First-principles data

1. Ti3Ni2Si3Ge (Cm): DFT-PBEsol formation energy from the elements -0.72 eV atom⁻¹
2. HfScTi₅Zr (#38): mBEEF (remark: doubtful: it includes the strain energy of another functional's geometry) formation energy from the elements 0.04 eV atom⁻¹